DFT results

AuGaTe2 (Ibam) by rev-vdW-DF2 -> cell volume per atom 28.4 A^3/atom
(001) tetragonal Co4TiGe6 surface (I-42m), thickness t = 12.7 Å by r²SCAN -> workfunction 5.06 eV
(100) tetragonal MoFr2OCl5 surface (I4mm), thickness t = 14.5 Å by HSE06 -> magnetic moment 0.11 μ_B/atom
(010) monoclinic Al7Ga2W2 surface (C2/m), thickness t = 12.2 Å by r²SCAN -> density of states within about 0.2 eV of the Fermi energy 0.472 states/eV per atom
(001) rocksalt lead polonide surface, thickness t = 13.1 Å by HSE06 -> electron affinity (EA) 3.55 eV
trigonal Zn2MgSe2Te (P3m1), neutral vacancy on the Se sublattice (site 2 of 4), supercell size: 48 atoms, reference: pure elements by HSE06 -> formation enthalpy 3.97 eV
orthorhombic AuCuMn2Zr12 (Cmmm) by PBEsol -> calculated energy gap 0.00 eV
(001) cubic hafnium disulfide surface (Fd-3m), thickness t = 5.1 Å by r²SCAN -> calculated E_g^dir 1.971 eV
Cu2CdSiS2Se2 (C2), Ga substituting for Cd, 1 in 4 by HSE06 (remark: doubtful) -> total spin moment per cell 0.500 μB, largest single-site spin moment (m_max) 0.144 μB
monoclinic NiTi5Zr2Si8 (Pm), neutral O interstitial, supercell of 32 atoms by HSE06 -> density of states within about 0.4 eV of the Fermi energy 0.327 states/eV per atom
(100) tetragonal RhZrMg surface (P4/nmm), thickness t = 6.5 Å by HSE12s -> density of states within about 0.2 eV of the Fermi energy 0.524 states/eV per atom
tetragonal RhIr2Nb (P4/mmm) by HSE06 -> density of states within about 0.4 eV of the Fermi energy 0.296 states/eV per atom
MgAu6 (P4/mmm), neutral Au vacancy (12-fold site), 28-atom cell, Mg-rich by rev-vdW-DF2 (remark: doubtful: it includes the strain energy of another functional's geometry) -> formation enthalpy 0.28 eV
cubic indium monotelluride (Fm-3m), substitutional Zn on the In site, substitution level 1/16 by SevenNet-0 (machine-learned potential) -> ΔE_sub 0.26 eV
trigonal Pb2GeBr6 (P-31m), neutral vacancy on the Pb sublattice, supercell of 27 atoms by r2SCAN+rVV10 -> average outward movement of the atoms coordinating the defect site 0.038 Å, largest atomic shift in the host crystal 0.283 Å
monoclinic Pb2UTeO8 (P2_1/c), neutral vacancy on the O sublattice (site 3 of 4), supercell of 24 atoms by B3PW91 -> total spin moment per cell 2 μB, largest single-site spin moment (m_max) 1.503 μB
(111) cubic Ga6NiLa2 surface (Fm-3m), thickness t = 20.4 Å by HSE06 -> density of states within about 0.2 eV of the Fermi energy 0.307 states/eV per atom
tetragonal PdMoTa2 (P4/mmm) by r2SCAN+SOC -> density of states within about 0.2 eV of the Fermi energy 0.782 states/eV per atom, avg. Fermi velocity v_F 4.121 10⁵ m/s
Ga7AlN6P2 (Pm), neutral P vacancy (next to 4 Ga), 32-atom cell, from the pure elements by PBEsol+D3 (remark: doubtful: it includes the strain energy of another functional's geometry) -> formation enthalpy 1.00 eV
rhombohedral GaCdAsS (R3m) by PBEsol -> calculated E_g^dir 0.513 eV
tetragonal SnPd4Mg5 (P4/mmm), substitutional In on the Mg site (site 3 of 3), substitution level 1/20 by PBEsol -> density of states within about 0.4 eV of the Fermi energy 0.330 states/eV per atom
rhombohedral YC3O6H3 (R3m), neutral vacancy on the H sublattice, supercell size: 26 atoms, reference: pure elements by PBEsol -> formation enthalpy 2.14 eV
(110) tetragonal Ni5Pt4Mn surface (P4/m), thickness t = 8.4 Å by r²SCAN (remark: doubtful: the result may have an error that comes from the set-up or the analysis) -> largest single-site spin moment (m_max) 3.877 μB
Cu2Sn3 (R-3c), (0001) surface, 5.2 Å film by HSE06 -> workfunction 3.92 eV
tetragonal GaIn6YN8 (P-42m) by r²SCAN -> calculated max. energy gap near E_F 0.731 eV, calculated ε(lowest unoccupied) − ε(highest occupied) 0.731 eV
tetragonal Zn5Hg2Te7 (I-4m2), neutral Te-on-Zn antisite (site 2 of 3), supercell size: 28 atoms, reference: pure elements by PET-MAD-S 1.6 (machine-learned potential) -> formation enthalpy 2.95 eV
rhombohedral Zr2HfS3Se3 (R3), two-dimensional crystal, 1L by r2SCAN+D3(BJ) -> directionally averaged hole effective mass (harmonic mean) 0.229 m₀
hexagonal In3Pd2Ca3Ge (P-62m) by PBEsol (remark: doubtful) -> density of states within about 0.2 eV of the Fermi energy 0.393 states/eV per atom
(110) tetragonal W8Ti surface (I4/mmm), thickness t = 20.1 Å by vdW-DF2 -> density of states within about 0.2 eV of the Fermi energy 0.540 states/eV per atom
cubic CoInSb (F-43m) by r2SCAN+rVV10 -> density of states within about 0.4 eV of the Fermi energy 0.653 states/eV per atom
SnAg3, slab cut parallel to the (100) plane, approximately 9 Å in thickness, {11-20}-oriented in the parent hexagonal frame, palladium in place of the outermost silver by PBEsol (remark: doubtful) -> density of states within about 0.2 eV of the Fermi energy 0.383 states/eV per atom
(100) tetragonal cobalt distannide surface (I4/mcm), thickness t = 9.4 Å by r²SCAN -> workfunction 4.38 eV